formula, space group, method, formation energy from the elements [eV per atom]
promethium(III) iodide (PmI₃), "P6₃/mmc, No. 194", r2SCAN+rVV10, -1.54